First-principles data

Fe2SeTe (C222)
functional: DFT (PBEsol)
enthalpy of formation: 0.15 eV per atom

CsCl-type MgAu
functional: DFT (PBEsol)
remark: without LO-TO splitting
ω$_{max}$(Γ): 206 cm^-1